Computed values

| Crystal | Space group | Functional | Lattice parameter a [Å] | c [Å] | Density ρ [g/cc] | Average nearest-neighbor distance ⟨dNN⟩ [Å] | Minimum first-shell distance around Se [Å] | First-shell Se bond distance (max.) [Å] |
|---|---|---|---|---|---|---|---|---|
| Pb3S2Se | I4/mmm, tetragonal | r2SCAN | 4.276 | 18.12 | 7.662 | 2.979 | 3.024 | 3.080 |